Simulation summary

- LiSb$_3$O$_8$(111) surface [P2$_1$/c]: DFT (r2SCAN) ionization potential 7.56 eV
- AlSi$_2$C$_2$N(010) surface [Pmn2$_1$]: DFT (r2SCAN) ionization potential 4.47 eV
- beta-BaZn2As2 [I4/mmm], (103) surface: r2SCAN+rVV10 ionization potential 3.87 eV
- Ba$_3$Rh$_2$O$_9$(01$\bar{1}$2) surface [R$\bar{3}$c]: DFT (r2SCAN) ionization potential 5.84 eV
- Al$_7$CrO$_{12}$(0001) surface [R$\bar{3}$]: DFT (r2SCAN) ionization potential 5.05 eV
- CsCuAl$_2$Te$_4$(100) surface [Ima2]: r2SCAN+rVV10 ionization potential 3.10 eV
- Ti$_3$O$_3$N$_2$(110) surface [Cmcm]: DFT (r2SCAN) ionization potential 6.29 eV
- Mg$_3$MoO$_4$(SO$_4$)$_2$(103) surface [I4$_1$/amd]: DFT (r2SCAN) ionization potential 7.31 eV
- TlSbO$_4$(010) surface [P2/c]: DFT (r2SCAN) ionization potential 7.48 eV
- Na$_8$CaZnW$_2$N$_8$(10$\bar{1}$) surface [C2]: DFT (r2SCAN) ionization potential 4.11 eV
- Al$_2$OTe$_2$(0001) surface [P$\bar{3}$m1]: r2SCAN+rVV10 ionization potential 6.07 eV
- Zr$_3$TeO$_8$(010) surface [Pca2$_1$]: DFT (r2SCAN) ionization potential 6.20 eV
- Mg$_3$Sc$_2$GeS$_4$(010) surface [Cm]: DFT (r2SCAN) ionization potential 4.47 eV
- SrZnTe2 [Pnma], (210) surface: r2SCAN+rVV10 ionization potential 5.11 eV
- La$_5$Si$_3$O$_{13}$(10$\bar{1}$0) surface [P6$_3$/m]: DFT (r2SCAN) ionization potential 4.09 eV
- ZnSi$_3$C$_2$N$_2$(010) surface [Pmn2$_1$]: DFT (r2SCAN) ionization potential 4.38 eV
- MgZnO2 [P4/mmm], (110) surface: DFT (r2SCAN) ionization potential 4.61 eV
- thorium titanate(20$\bar{1}$) surface [C2/m]: DFT (r2SCAN) ionization potential 7.52 eV
- Zn$_4$S$_3$Cl$_2$(010) surface [Pmn2$_1$]: r2SCAN+rVV10 ionization potential 8.14 eV
- Li$_2$V$_4$O$_{11}$(010) surface [C2/m]: r2SCAN+U+rVV10 ionization potential 8.85 eV
- Tl3PaF8 [Pm-3m], (111) surface: DFT (r2SCAN) ionization potential 7.44 eV
- PbCd$_{14}$Te$_{16}$(001) surface [P$\bar{4}$2m]: r2SCAN+rVV10 ionization potential 4.89 eV
- NaRhS$_2$(10$\bar{1}$2) surface [P$\bar{3}$m1]: DFT (r2SCAN) ionization potential 4.50 eV
- Sr$_2$MgSe$_2$F$_2$(110) surface [I4/mmm]: DFT (r2SCAN) ionization potential 5.03 eV